According to harmonic transition-state theory on optB88-vdW//rev-vdW-DF2, the reaction RuO(acac)* → RuO* + acac* on Ru(0001) (acac: acetylacetonate) (remark: the same calculation in rev-vdW-DF2 missed its lab check on barriers; close to its periodic image, so may depend on the cell's size; the barrier may be too low, as DFT didn't follow the whole path) has a log10 of the forward rate constant in s⁻¹ (200 °C) of 5.3, a log10 of the forward rate constant in s⁻¹ (300 °C) of 6.6, a log10 of the forward rate constant in s⁻¹ (400 °C) of 7.6 and a log10 of the backward rate constant in s⁻¹ (300 °C, per site at unit coverages) of 7.3.
At the harmonic transition-state theory on RPBE//rev-vdW-DF2 level, the reaction C2H5* → CH3CH* + H* on Mo(111) shows a log10 of the forward rate constant in s⁻¹ (200 °C) of 6.6, a log10 of the forward rate constant in s⁻¹ (300 °C) of 7.8, a log10 of the forward rate constant in s⁻¹ (400 °C) of 8.6 and a log10 of the backward rate constant in s⁻¹ (300 °C, per site at unit coverages) of 5.6.